crystal & symmetry & case & method & remark & result & experiment \\
\hline
Mo3Se5Te & Cm & 2D sheet, 2-layer-thick film & r2SCAN meta-GGA & doubtful & valence band maximum below the vacuum level 4.92 eV & - \\
GaAg2Ba & R-3m & - & DFT (PBEsol) & - & cell length a 4.571 Å; c lattice constant 17.07 Å; theoretical density 6.819 g/cm^3; nearest-neighbor distance averaged over all atoms 2.847 Å; shortest interatomic distance 2.684 Å & - \\
AlCuCoTi & Pmm2 & - & SevenNet-l3i5 (machine-learned potential) & - & lowest zone-centre optic mode frequency (negative when imaginary) 76.85 cm-1 & - \\
zinc-blende MgSe & F-43m & (110) surface, 10.5 Å film & PW91 & doubtful: it includes the strain energy of another functional's geometry & surface formation energy 0.45 J m-2 & - \\
LaYGa2O6 & I-42m & - & DFT (PBEsol) & doubtful: the cell and its end members may not have kept one structure & enthalpy of mixing ΔH_mix from the I4/mcm end members LaGaO3 and YGaO3 -0.803 meV atom⁻¹ & - \\
Cd4SeTe3 & Cm & (010) facet, t_film = 11.5 Å & DFT (PBE) & - & surface formation energy 0.17 J m-2 & - \\
cubic BaSnO3 & Pm-3m & Au substituting for Ba, 25% Au & HSE06@PBE & - & calculated maximum gap around the Fermi energy 1.465 eV; calculated energy separation between the highest filled and lowest empty states 1.465 eV; net μ_spin per cell 1 μ_B; largest on-site spin moment 0.448 μ_B & undoped BaSnO3 (perovskite, Pm-3m): band gap = 3.1 eV \\
FeCo & - & (010)-cut slab, ~10 Å thick ({110} of the parent cubic lattice) & PW91 & - & magnetic moment per atom 2.18 μB per atom & - \\
Cd4TeSe3 & P-43m & - & DFT (PBE) & - & G_VRH 14.52 GPa; modulus of elasticity (Hill average) 39.12 GPa; enthalpy of mixing ΔH_mix from the F-43m end members CdTe and CdSe 10.39 meV atom⁻¹; Hill-averaged Poisson ratio 0.347; aggregate compressional wave velocity VP 3.392 km s⁻¹; transverse elastic wave velocity in the polycrystal 1.641 km s⁻¹ & - \\
Al2GaNP2 & I-4m2 & - & DFT (PBE) & - & calculated minimum direct band gap 0.376 eV & - \\
Al2MgSi2 & P-3m1 & (11-20) facet, t_film = 6.1 Å & DFT (PBEsol) & - & DOS within ~0.2 eV of EF 0.328 states/eV per atom & - \\
NbHfCN & R3m & (11-20) facet, t_film = 9.6 Å & DFT-LDA & doubtful & DOS within ~0.2 eV of EF 0.297 states/eV per atom & - \\